First-principles data

Ca-Pb compound CaPb2 (space group P63/mmc, No. 194); DFT (PBEsol); cell volume per atom 30.8 Å^3/atom